Computed values

| crystal | space group | functional | remark | result |
|---|---|---|---|---|
| MgNi₄O₈ | R3̄m, rhombohedral | r²SCAN+U | without scattering by spins | κL along a at 600 K (BTE, r2SCAN+U) 19.37 W/mK; r2SCAN+U phonon thermal conductivity in the b direction at 600 K from the Boltzmann transport equation 19.37 W/mK; c-axis lattice thermal conductivity at 600 K from the Boltzmann transport equation with r2SCAN+U 4.16 W/mK; phonon thermal conductivity κph in the direction where it is highest, from the Boltzmann equation with r2SCAN+U at 600 K 19.37 W/mK; average lattice thermal conductivity of the isotopically pure crystal at 600 K (BTE, r2SCAN+U) 14.55 W/mK |
| Y₇Ni₂Te₂ | Imm2, orthorhombic | DFT-r2SCAN | the magnetic order is undecided | maximum local moment m_max 0.06 μ_B; μ_0M_s 0.04 T; spin polarization ratio at the Fermi energy (absolute value) 18 %; energy gain of the FM state over the most stable alternative spin configuration 3 meV per magnetic atom |